gas-phase reaction Ti(C5Me5)(OtBu)3 → Ti(C5Me5)(OtBu)2 + OtBu | PBE0-D3(BJ) (remark: not checked against measurements) | bond dissociation enthalpy at 298 K 343.6 kJ/mol | reaction entropy at 298 K and 1 bar 216 J/(mol K)
the gas-phase reaction Fe(dmp)3 → Fe(dmp)2 + dmp, dmp: 3-dimethylaminopropyl | r2SCAN-D4//PBE0-D3(BJ) (remark: not checked against measurements; a ground state's spin is unsure) | bond dissociation enthalpy at 298 K 156.2 kJ/mol